Simulation summary

amorphous In-Ga oxide (In:Ga = 1:5), O atom (neighbours Ga at 1.83 Å (which has 4 O), Ga at 1.88 Å (4 O), In at 2.09 Å (4 O); 2.98 Å from the defect) at an O vacancy (charge +1; the missing O was bonded to 1 In and 2 Ga; nearest metals Ga at 1.8 Å, In at 2.0 Å, Ga at 2.5 Å, Ga at 3.4 Å and Ga at 3.5 Å); r²SCAN (remark: a learned potential made the glass); net s spin on the atom (in its PAW sphere) 0.008 electrons; net p spin on the atom (in its PAW sphere) 0.055 electrons
one Ir atom on substrate-free monolayer 1H-MoS<sub>2</sub> with a Mo-centred vacancy including three of its first-shell S atoms (cut from the top face), adsorbed from above, 77-atom sheet supercell; HSE06+rVV10 on r²SCAN+rVV10 geometries; highest filled level relative to the vacuum (on the atom's side) -6.07 eV; lowest empty level relative to the vacuum (on the atom's side) -5.24 eV
unsupported 8-cation-layer ZrO<sub>2</sub> (100) slab cleaved from the tetragonal P42/nmc phase, 3.6 × 3.6 × 5.2 Å cell setting, surface peroxide formed by adding 3 O per face per 37 Å² cell; r²SCAN+rVV10 (remark: not checked against measurements); energy of the crystal that it was cut from relative to the bulk monoclinic (P21/c) phase 60.9 meV per cation
freestanding (100)-oriented rutile TiO<sub>2</sub> (P42/mnm) film 6 cation layers thick, 2×2 supercell, 8 H<sub>2</sub>O adsorbed on each surface per 54 Å² cell; r²SCAN+rVV10 (remark: the same calculation in HSE06 missed its lab check; some molecules are loosely bound and turn easily; sensitive to the arrangement of H; the k-mesh can miss a band edge); ionisation energy (from the bulk band edge, mean of both faces) 6.21 eV
hydroxylated m-HfO<sub>2</sub>(001) at a bridging OH coverage of 7.6 nm⁻², O atom (in C2H3O2; bonded to C; accepting 2 H bonds from O) of reacted acetic acid (split into C2H3O2 (on Hf) and H (on O)), 0.95 nm⁻² coverage; r²SCAN ΔSCF on r²SCAN+rVV10 geometries (remark: its lab check passed, but had no case like this; other products may be lower); core-level O 1s binding energy (from the vacuum level of the adsorbate-free surface, calibrated to one measured line) 536.70 eV; core-level O 1s binding-energy shift (relative to the substrate's own line) 1.40 eV; initial-state part of the O 1s shift (relative to the substrate's own line) 0.16 eV; final-state (screening) part of the O 1s shift (relative to the substrate's own line) 1.24 eV
beryllium- and hafnium-codoped wurtzite AlN, with 4.17% and 4.17% of cation sites occupied, respectively, zero external stress, single Al<sub>44</sub>Be<sub>2</sub>Hf<sub>2</sub>N<sub>48</sub> SQS cell, concerted ferroelectric switching via layered hexagonal geometry; GGA-PBEsol (remark: not checked against measurements); switching barrier 169.7 meV per formula unit; energy of the reversed state relative to the start, with the dopants left in place -0.4 meV per formula unit; spontaneous polarization (half the charge switched along c) 131.3 μC/cm²
reaction Rh(PF<sub>3</sub>)(g) + e⁻ → Rh(g) + PF<sub>3</sub>⁺(g) + 2e⁻; B2GP-PLYP-D3(BJ)//ωB97X-D3(BJ) (remark: not checked against measurements; a ground state's spin is unsure; an atom's spin-orbit lowering may be too small); thermochemical threshold energy at 0 K 13.64 eV
H/Ge(110), reaction GeH4(g) + H* → GeH3* + H2(g) (exchange with a surface group; the molecule's Ge atom gives one of its own H atoms to the leaving group, and takes the surface's) at a surface Ge atom, 1.36 nm² supercell; RPBE//r²SCAN+rVV10 (remark: not checked against measurements); adsorption energy before reaction (negative if bound) 0.08 eV; reaction energy (from the separated reactants to the separated products) -0.08 eV; reaction energy (from the separated reactants to the adsorbed products, before desorption) -0.06 eV; desorption energy of the gaseous product -0.02 eV
the reaction SiCl3OCH3* → SiCl2OCH3* + Cl* on Si-terminated NbSi2(10-12); optB88-vdW//rev-vdW-DF2 (remark: the same calculation in rev-vdW-DF2 missed its lab check; DFT didn't follow the whole path); activation barrier from the adsorbed reactant 0.53 eV; energy of the transition state relative to the gas-phase reactant -0.10 eV
Cl<sub>2</sub> on an unpassivated Si(100) wafer surface, p(2×2) with buckled dimers, coverage 0.85 per nm², reacted: split into 2 × Cl (on Si), 1 Cl-Cl bond opened; r²SCAN+rVV10; shortest bond from adsorbate Cl to surface Si 2.07 Å
polar o-HfO<sub>2</sub> with 6.25% of the cations replaced by Gd and 1.56% of the O sites left vacant as compensation, (001) epitaxial film, -3% biaxial strain, alloy modeled by one Hf<sub>30</sub>Gd<sub>2</sub>O<sub>63</sub> SQS; r²SCAN+rVV10; mean Born effective charge of Gd 4.08 e; mean Born effective charge of Hf 5.18 e; mean Born effective charge of O -2.60 e
polar o-HfO<sub>2</sub> co-doped with cation-site Al (3.12%) and anion-site F (1.56%), fully relaxed (zero stress), one Hf<sub>31</sub>AlO<sub>63</sub>F SQS realization, single ferroelectric domain, Voigt axes 1 ∥ long lattice vector and 3 ∥ P counted from fluorite; LDA (remark: not checked against measurements); elastic constant C44 93 GPa; elastic constant C55 95 GPa; elastic constant C66 136 GPa
hydroxylated alpha-Al<sub>2</sub>O<sub>3</sub> (0001) surface with 15.3 bridging OH groups per square nanometre, reaction O-H* + Hf(NEt2)4 → O-Hf(NEt2)3* + HNEt2 (first ligand exchange), 1.37 nm² supercell; rev-vdW-DF2//r²SCAN+rVV10 (remark: not checked against measurements; other bonds change too); reaction energy (from the separated reactants to the separated products) -1.37 eV
W2N (fcc metal with ordered N in half of its octahedral holes)(001) / fcc Cu(111) junction, stacking from bottom to top, 3:10 coincidence cell, strain ≤ 1.1%, close-packed rows rotated by 14° from one crystal to the next; r²SCAN (remark: this method missed its lab check; an idealized interface); work of adhesion (between the lower W2N and the upper Cu) 2.81 J/m²
N_O in low-density a-InGaZnO<sub>4</sub> (4.75 g/cm³), oxygen position formerly bound to gallium (1.81 Å) and indium (2.05, 2.21 Å), electron chemical potential at the CBM, atomic references ½N<sub>2</sub> and ½O<sub>2</sub>; DD-PBE0 (remark: a learned potential made the glass; not checked against measurements, and a related check on crystals missed; one site in one model; may include the glass's own relaxation); formation energy (charge +1) 6.81 eV; formation energy (charge -1) 3.12 eV
clean (0001) facet of Ru, reaction Hf(NEtMe)4 → Hf(NEtMe)3* + NEtMe* (Hf(NEtMe)4 = tetrakis(ethylmethylamido)hafnium) at a full inhibitor layer of butanethiol (bound by BuSH → C4H9S* + ½ H2; 5.7 per nm²), A = 1.57 nm², P = 10 Pa; transition-state theory on rev-vdW-DF2//r²SCAN+rVV10 (remark: not checked against measurements; a surface atom is drawn up, over an unknown barrier; from a constrained structure, not a true saddle; the top may be a constrained point on the way into the layer; with estimated vibrations); log10 of the rate constant of the reaction from the adsorbed state in s⁻¹ (250 °C) -62.5